compound  space group  functional  pressure coefficient of the highest-frequency mode [cm-1/GPa]  mode gamma of the highest-energy phonon  lowest mode Grüneisen parameter γ_i, excluding modes below 50 cm-1  B [GPa]
In₈Ca₁₉N₇  Fm-3m  r2SCAN meta-GGA  11.2  1.14  0.53  51
NbHf₂C₃  P-3m1  r2SCAN meta-GGA  2.9  1.20  1.16  268
beta-molybdenum digermanide  -  r2SCAN meta-GGA  2.1  1.39  1.39  176
antiperovskite InSc₃N  -  r2SCAN meta-GGA  8.4  1.99  0.9  113